Calculated properties

* PtBa2Se in P4/mmm: DFT-HSE06 computed band gap 1.67 eV
* ordered Cd0.5Zn0.5S0.25Se0.75 in P3m1: DFT (LDA) computed band gap 0.76 eV
* Al2Mg2S3Te2 in P-3m1, (0001) plane strained biaxially by -2.4%: mTASK computed band gap 3.56 eV
* LiI in P-3m1, +1% uniaxial strain along [1-100]: rVV10 computed band gap 3.74 eV [measured: unstrained LiI (rock salt, Fm-3m): band gap 6.1 eV (mostly low-temperature values)]